First-principles data

Crystal; Space group; Method; Result
Cu8Ga; I4/mmm; DFT-r2SCAN; "density 9.072 g/cm³; mean distance to the nearest neighbour 2.530 Å; lattice constant a 7.643 Å; lattice constant c 3.623 Å; mean distance from the Ga site to its 12 nearest neighbours 2.564 Å"
Ga2ScYN4; C2/m; DFT-r2SCAN; "density 5.941 g/cm³; mean distance to the nearest neighbour 2.134 Å; lattice constant a 10.16 Å; lattice constant b 3.126 Å; lattice constant c 5.833 Å; β of the conventional cell 96.42 °"
Au2Ga2SSe3; C2; DFT-PBEsol; "density 7.303 g/cm³; mean distance to the nearest neighbour 2.387 Å; lattice constant a 12.20 Å; lattice constant b 5.843 Å; lattice constant c 5.774 Å; β of the conventional cell 117.6 °"
GaIn3N2SbP; Cm; DFT-r2SCAN; "density 5.943 g/cm³; mean distance to the nearest neighbour 2.215 Å; lattice constant a 14.26 Å; lattice constant b 3.910 Å; lattice constant c 6.735 Å; β of the conventional cell 117.7 °"